Calculated properties

At the r²SCAN+rVV10 and HSE06 level, C14H24Cl12MnN8Nb6 (Fm-3m) shows a wavenumber ν̃ of the most intense IR line of 395 cm^-1, an infrared intensity I_IR of the strongest IR-active phonon of 1146 km/mol, a summed IR intensity ΣI_IR of 4352 km/mol and a maximum polar-mode LO frequency ω_LO of 3172 cm^-1.